Hf2AsP (R3m), (11-20) surface, 10.9 Å film / DFT-HSE06 / work function: 3.90 eV
Ti2V2CN3 (R-3m), (11-20) surface, 7.4 Å film / v2-sregTM / work function: 3.70 eV
CaGa3Al(100) (I4mm), 10.8 Å thick / DFT-HSE06 / work function: 3.90 eV
FeIr2(100) (C2/m), 4.7 Å thick / DFT-PBEsol (remark: not the ground state) / work function: 5.24 eV
ordered Ba0.75Sr0.25(100) (C2/m), 12.2 Å thick / vdW-DF / work function: 0.53 eV
Ti4Ta2C5(110) (C2/m), 8.8 Å thick / AM05 / work function: 2.39 eV
SrPtZn(100) (P4/nmm), 10.8 Å thick / rev-vdW-DF2 / work function: 3.25 eV
La3Rh2NiSn3(10-10) (P-62m), 19.4 Å thick / DFT-PBEsol / work function: 2.73 eV
Sc6Zn5Sn (Cmmm), (010) surface, 14.2 Å film / DFT-r2SCAN / work function: 3.80 eV
ruthenium diboride(110) (Pmmn), 9.7 Å thick / DFT-PBEsol / work function: 5.36 eV
scandium digermanide(100) (Cmcm), 7.7 Å thick / HISS / work function: 3.25 eV
La3B2N4, slab cut parallel to the (100) plane, thickness of about 7 Å, with substitution of the outermost La by Y / HISS (remark: doubtful: this k-mesh is coarse for a metal) / work function: 3.17 eV
YScGa(100) (P4/nmm), 12.7 Å thick / DFT-r2SCAN / work function: 2.97 eV
Cu8Sn (I4/mmm), (001) surface, 5.6 Å film / r2SCAN+D3(BJ) / work function: 4.45 eV
Mg3Y4Bi(10-10) (R-3m), 7.7 Å thick / DFT-r2SCAN / work function: 3.24 eV
AgBrCl (Cm), two-dimensional crystal, 3 layers thick / DFT (LDA) (remark: doubtful) / work function: 6.49 eV